DFT results

low-density non-crystalline InGaZnO₄ (mass density 4.75 g/cm³), Zn atom (neighbours O at 1.85, 1.90 and 1.94 Å; nearest metal Ga at 2.99 Å; 2.65 Å from the defect) at interstitial H (charge +1; as a hydroxyl; nearest metals Ga at 2.4 Å, Zn at 2.5 Å, Zn at 2.7 Å, Zn at 2.7 Å and Zn at 3.2 Å) by DFT-r2SCAN (remark: such values missed their lab check; a learned potential made the glass) -> zinc-67 quadrupolar coupling C_Q 50.5 MHz, quadrupole asymmetry parameter η 0.49